First-principles data

single C atom inserted into amorphous Ta4N, in one cell, at the highest saddle of the easiest endless path, with nearby atoms Ta 2.01, Ta 2.02, Ta 2.11, Ta 2.20 Å away, without zero-point energy
functional: RPBE on rescaled r²SCAN geometries
remark: not checked against measurements; a cell of the glass isn't fully settled; the settled glass's own saddles weren't calculated, which makes the barrier unsure; a most stable site has a host atom moved to another place, and a lower one may have been missed; for H in metallic glasses such barriers are mostly above the measured ones; a learned potential made the glass
diffusivity activation energy (E_a): 2.18 eV

single F atom inserted into amorphous Ru70Ta30, mean over cells, without zero-point energy
functional: PBEsol on rescaled r²SCAN geometries
remark: not checked against measurements; the glass itself settled at a site, which makes this unsure; a most stable site has a host atom moved to another place, and a lower one may have been missed; an unconverged hop may be higher; for H in metallic glasses such barriers are mostly above the measured ones; a learned potential made the glass
diffusivity activation energy (E_a): 1.99 eV

single F atom inserted into amorphous Ru37Ta37N26, in one cell, at the highest saddle of the easiest endless path, with nearby atoms Ta 2.07, Ta 2.12, Ru 2.17 Å away, without zero-point energy
functional: RPBE on rescaled r²SCAN geometries
remark: not checked against measurements; a most stable site has a host atom moved to another place, and a lower one may have been missed; for H in metallic glasses such barriers are mostly above the measured ones; a learned potential made the glass
diffusivity activation energy (E_a): 2.67 eV

single B atom inserted into amorphous Ti60Ni40, mean over cells, without zero-point energy
functional: r2SCAN meta-GGA
remark: not checked against measurements; a site's energy may be too low, if the glass itself settled; a most stable site has a host atom moved to another place, and a lower one may have been missed; the chain of hops may not join up in DFT; a learned potential made the glass
diffusivity activation energy (E_a): 1.74 eV

single He atom inserted into amorphous Ti35Al15N50, mean over cells, without zero-point energy
functional: PBEsol on rescaled r²SCAN geometries
remark: not checked against measurements; the glass itself settled at a site, which makes this unsure; leaves out a cell with no converged saddle; for H in metallic glasses such barriers are mostly above the measured ones; a learned potential made the glass
diffusivity activation energy (E_a): 1.95 eV

single O atom inserted into amorphous Ru72B28, in one cell, at the highest saddle of the easiest endless path, with nearby atoms B 1.41, Ru 2.00, Ru 2.13, Ru 2.33, Ru 2.45 Å away, without zero-point energy
functional: PBEsol on rescaled r²SCAN geometries
remark: not checked against measurements; a most stable site has a host atom moved to another place, and a lower one may have been missed; an unconverged hop may be higher; for H in metallic glasses such barriers are mostly above the measured ones; a learned potential made the glass
diffusivity activation energy (E_a): 1.87 eV

single O atom inserted into amorphous Ni55W45, mean over cells, without zero-point energy
functional: PBEsol on rescaled r²SCAN geometries
remark: not checked against measurements; the glass itself settled at a site, which makes this unsure; a cell of the glass isn't fully settled; the settled glass's own saddles weren't calculated, which makes the barrier unsure; a most stable site has a host atom moved to another place, and a lower one may have been missed; for H in metallic glasses such barriers are mostly above the measured ones; a learned potential made the glass
diffusivity activation energy (E_a): 1.93 eV

single Cl atom inserted into amorphous W2C, in one cell, at the highest saddle of the easiest endless path, with nearby atoms W 2.38, W 2.39, W 2.41, W 2.43, C 2.55, C 2.55, C 2.60, W 2.82 Å away, without zero-point energy
functional: PBEsol on rescaled r²SCAN geometries
remark: not checked against measurements; a most stable site has a host atom moved to another place, and a lower one may have been missed; for H in metallic glasses such barriers are mostly above the measured ones; a learned potential made the glass
diffusivity activation energy (E_a): 3.33 eV

an extra He atom in amorphous Ru50Ta50, in one cell, at the highest saddle of the easiest endless path, with nearby atoms Ta 1.97, Ta 2.08, Ta 2.09, Ta 2.52 Å away, without zero-point energy
functional: r2SCAN meta-GGA
remark: not checked against measurements; a site's energy may be too low, if the glass itself settled; for H in metallic glasses such barriers are mostly above the measured ones; a learned potential made the glass
diffusivity activation energy (E_a): 1.34 eV

an extra O atom in amorphous W64B20N16, mean over cells, without zero-point energy
functional: r2SCAN meta-GGA
remark: not checked against measurements; a most stable site has a host atom moved to another place, and a lower one may have been missed; an unconverged hop may be higher; for H in metallic glasses such barriers are mostly above the measured ones; a learned potential made the glass
diffusivity activation energy (E_a): 2.32 eV

single F atom inserted into amorphous Ta36Si14N50, in one cell, at the highest saddle of the easiest endless path, with nearby atoms Ta 2.05, Si 2.09, Ta 2.09, N 2.27, N 2.31, Ta 2.55 Å away, without zero-point energy
functional: PBEsol on rescaled r²SCAN geometries
remark: not checked against measurements; a most stable site has a host atom moved to another place, and a lower one may have been missed; for H in metallic glasses such barriers are mostly above the measured ones; a learned potential made the glass
diffusivity activation energy (E_a): 2.91 eV

an extra Cl atom in amorphous W4N, mean over cells, without zero-point energy
functional: RPBE on rescaled r²SCAN geometries
remark: not checked against measurements; a most stable site has a host atom moved to another place, and a lower one may have been missed; an unconverged hop may be higher; for H in metallic glasses such barriers are mostly above the measured ones; a learned potential made the glass
diffusivity activation energy (E_a): 2.96 eV

single C atom inserted into amorphous Ta50N32O18, mean over cells, without zero-point energy
functional: PBEsol on rescaled r²SCAN geometries
remark: not checked against measurements; a most stable site has a host atom moved to another place, and a lower one may have been missed; a cell of the glass isn't fully settled; the settled glass's own saddles weren't calculated, which makes the barrier unsure; leaves out a cell with no converged saddle; for H in metallic glasses such barriers are mostly above the measured ones; a learned potential made the glass
diffusivity activation energy (E_a): 3.66 eV

an extra B atom in amorphous Ti42Si8N50, mean over cells, without zero-point energy
functional: PBEsol on rescaled r²SCAN geometries
remark: not checked against measurements; a most stable site has a host atom moved to another place, and a lower one may have been missed; the glass itself settled at a site, which makes this unsure; a cell of the glass isn't fully settled; the settled glass's own saddles weren't calculated, which makes the barrier unsure; an unconverged hop may be higher; for H in metallic glasses such barriers are mostly above the measured ones; a learned potential made the glass
diffusivity activation energy (E_a): 2.94 eV

single Cl atom inserted into amorphous Ta50Si20N30, in one cell, at the highest saddle of the easiest endless path, with nearby atoms Ta 2.50, Si 2.54, Ta 2.54, N 2.56, Si 2.60, Ta 2.62, N 2.65 Å away, without zero-point energy
functional: r2SCAN meta-GGA
remark: not checked against measurements; a site's energy may be too low, if the glass itself settled; a most stable site has a host atom moved to another place, and a lower one may have been missed; the chain of hops may not join up in DFT; for H in metallic glasses such barriers are mostly above the measured ones; a learned potential made the glass
diffusivity activation energy (E_a): 2.97 eV

single S atom inserted into amorphous TaN, mean over cells, without zero-point energy
functional: RPBE on rescaled r²SCAN geometries
remark: not checked against measurements; the glass itself settled at a site, which makes this unsure; the glass itself settled at a saddle, which makes this unsure; a most stable site has a host atom moved to another place, and a lower one may have been missed; one hop may have a higher saddle; leaves out a cell with no converged saddle; for H in metallic glasses such barriers are mostly above the measured ones; a learned potential made the glass
diffusivity activation energy (E_a): 4.58 eV